Formula & System & Method & Remark & Result \\
\hline
adsorbed C$_{2}$H$_{4}$ on Si(111):CH$_{3}$ with every surface Si site bearing one CH$_{3}$ & non-dissociative adsorption, θ = 0.87 nm⁻² & rev-vdW-DF2//r2SCAN+rVV10 & not checked against measurements; at best metastable, as a reacted form is lower in r2SCAN+rVV10 & binding energy to the surface (negative if bound) -0.14 eV \\
CH$_{3}$Cl on the (111) surface of molybdenum & - & optB88-vdW//rev-vdW-DF2 & the same calculation in rev-vdW-DF2 missed its lab check & ΔE$_{ads}$ (negative for stable adsorption) -0.64 eV; formation energy taking CH$_{4}$(g), HCl(g) and H$_{2}$(g) as reference states 0.18 eV \\
HBr adsorbed on hydroxylated monoclinic HfO$_{2}$($\bar{1}$11), with 2.3 terminal OH, 2.3 bridging OH and 2.3 H$_{2}$O per nm² & non-dissociative adsorption, θ = 0.76 nm⁻² & rev-vdW-DF2//r2SCAN+rVV10 & not checked against measurements; at best metastable, as a reacted form is lower in r2SCAN+rVV10 & binding energy to the surface (negative if bound) -0.34 eV \\
HN(CH3)2 on clean Cu(100) & non-dissociative adsorption, θ = 0.99 nm⁻² & vdW-DF2 & the same calculation in r2SCAN+rVV10 missed its lab check & binding energy to the surface (negative if bound) -0.75 eV \\
NbCl5 adsorbed on amorphous Al2O3 with 7.2 OH per nm² & coverage 0.90 per nm², intact & HSE06-D3//r2SCAN+rVV10 & not checked against measurements; one small patch, and a learned potential made the glass; the surface is metastable, as it has a lower form & binding energy to the surface (negative if bound) -2.09 eV \\
SiH$_{3}$ adsorbate on a bare germanium (100) substrate, p(2×2) buckled-dimer surface & non-dissociative adsorption, θ = 0.78 nm⁻² & RPBE-D3//r2SCAN+rVV10 & the same calculation in r2SCAN+rVV10 missed its lab check & binding energy to the surface (negative if bound) -2.07 eV \\
MoCl$_{5}$/α-cristobalite SiO$_{2}$(101), single-silanol density 4.9 nm⁻² & non-dissociative adsorption, θ = 0.61 nm⁻² & ωB97M-V//r2SCAN+rVV10 & the same calculation in r2SCAN+rVV10 missed its lab check & binding energy to the surface (negative if bound) -0.97 eV \\
Si-terminated HfSi(210) slab with SiHCl$_{3}$ adsorbed (bulk axes b < c < a) & - & rev-vdW-DF2 & this method missed its lab check; some starts fell apart, so it may be short-lived & ΔE$_{ads}$ (negative for stable adsorption) -1.71 eV; formation energy taking HCl(g), SiH$_{4}$(g) and H$_{2}$(g) as reference states -4.13 eV \\
Pt(MeCp)Me3 adsorbed on bare TiN(111), ending in Ti & non-dissociative adsorption, θ = 1.08 nm⁻² & rev-vdW-DF2 & the same calculation in r2SCAN+rVV10 missed its lab check; partly dissociated, with a bond stretched by over 18%; may include a change of the slab's magnetic state; at best metastable, as a reacted form is lower in r2SCAN+rVV10 & binding energy to the surface (negative if bound) -2.69 eV \\
GeH$_{4}$/hydroxylated m-ZrO$_{2}$($\bar{1}$11), bridging OH density 4.5 nm⁻² & non-dissociative adsorption, θ = 0.75 nm⁻² & r2SCAN+rVV10 & not checked against measurements & binding energy to the surface (negative if bound) -0.41 eV \\
SiHMe3 adsorbed on bare MgO(100) & non-dissociative adsorption, θ = 0.71 nm⁻² & HSE06-D3//r2SCAN+rVV10 & not checked against measurements & binding energy to the surface (negative if bound) -0.70 eV \\
N$_{2}$ on the (10$\bar{1}$1) surface of ruthenium & - & rev-vdW-DF2 & this method missed its lab check & ΔE$_{ads}$ (negative for stable adsorption) -0.94 eV; formation energy referenced to gas-phase NH$_{3}$ and H$_{2}$ 0.75 eV \\